Task: estimate the DFT-HSE06 result for a neutral Ba vacancy in Ba2AgAuAs2 in P-6m2 (24-atom cell, from the pure elements) (remark: doubtful: it includes the strain energy of another functional's geometry).
Answer: defect formation energy 4.38 eV

Task: estimate the DFT-PBEsol result for neutral F at an interstitial site in CdZnO2 in Cmmm (32 atoms per supercell, pure elements as reference).
Answer: defect formation energy -1.31 eV

Task: estimate the PBEsol+D3(BJ) result for neutral antisite Br on the Cl sublattice in Li2ClBr in P-4m2 (32 atoms per supercell, pure elements as reference) (remark: doubtful: it includes the strain energy of another functional's geometry).
Answer: defect formation energy 0.33 eV

Q: What does PET-MAD-S 1.6 (machine-learned potential) give for neutral antisite Al on the Cu sublattice in Rh2PtCuAl8 in C222 (48 atoms per supercell, pure elements as reference)?
A: The defect formation energy is 0.43 eV.